First-principles data

r²SCAN+rVV10 gives C₁₁H₉N₃O₂S (P2₁) a distance to the next valence band of 0.00 eV. r2SCAN gives silicon dioxide (SiO₂) (Imma) a distance to the next valence band of 0.12 eV. r2SCAN gives RbK₃O₂ (P4̄m2) a distance to the next valence band of 0.00 eV. r2SCAN gives CdBe₂Se₃ (Fdd2) a distance to the next valence band of 0.00 eV. r²SCAN+rVV10 predicts that CaSn₂Se₃ (Immm) has a distance to the next valence band of 1.16 eV. r2SCAN predicts that BaY₂ZnO₅ (Pnma) has a distance to the next valence band of 0.00 eV. r²SCAN+rVV10 gives Sr₄PSe₂Br (P2/m) a distance to the next valence band of 0.16 eV. r²SCAN+rVV10 gives Rb2Ho2HfS6 (C2/m) a distance to the next valence band of 0.00 eV. r2SCAN gives Cs₂Au₂Hg (C2/c) a distance to the next valence band of 1.98 eV. r²SCAN+rVV10 predicts that Rb2Ga2Sb2Se (C2/m) has a distance to the next valence band of 0.25 eV. r2SCAN predicts that Cs₃Bi₂F₉ (P321) has a distance to the next valence band of 1.48 eV. r²SCAN+rVV10 predicts that Rb2CaCuCl5 (Cmc21) has a distance to the next valence band of 0.00 eV. r²SCAN+rVV10 gives BaAgSb (P6̄m2) a distance to the next valence band of 0.00 eV. r²SCAN+rVV10 predicts that Ag₂MgSnTe₄ (I4̄) has a distance to the next valence band of 0.02 eV. r²SCAN+rVV10 gives C₁₆H₂₀N₂O₆ (P1̄) a distance to the next valence band of 0.07 eV. r2SCAN predicts that Ag₁₀Si₃S₁₁ (P1̄) has a distance to the next valence band of 0.00 eV.